Calculated properties

When La2Pd2Pt2Ga3Al3 [P-3m1] is calculated with PBE (remark: doubtful: it includes the strain energy of another functional's geometry), the E_mix (ref. La2Pd4Ga3Al3 and La2Pt4Ga3Al3, both P6/mmm) is -4.648 meV/atom.